DFT results

Compound & System & Method & Equilibrium length of the product's newly created Ga-Si bond [Å] \\
\hline
otherwise H-terminated Si(001)-(2×1) & reaction Ga(CH3)2* + H* → GaCH3* + CH4(g) (elimination from an adsorbed fragment; the group's CH3 leaves with the other site's H, and its Ga atom bonds to that site) at the two atoms of one dimer (Si-Ga(CH3)2 and Si-H), 2.36 nm² supercell & r2SCAN+rVV10 & 2.39 \\